{"compound": "Al2O3 layer on the (0001) surface of Al0.25Ga0.75N", "system": "Al atom (bonded to 4 O at 1.77 to 1.90 Å and 1 F at 1.96 Å; bonded to the added F; 1.8 Å into the amorphous Al2O3 from the interface at the Ga face (0001) of Al0.25Ga0.75N) at a Ga dangling bond (backed by three N) with added F (charge 0; 0.2 Å into the Al0.25Ga0.75N from the interface at the Ga face (0001) of Al0.25Ga0.75N) in a stack", "method": "r2SCAN ΔSCF on HSE06 geometries", "remark": "atoms' shifts narrowly missed their lab check; one small model of the interface; the glass has partly ordered; the frozen core made Al's shifts 12% off in test molecules; includes this model's interface dipole", "Al 2p binding energy shift referenced to the average in the interior of defect-free Al0.25Ga0.75N [eV]": 1.22}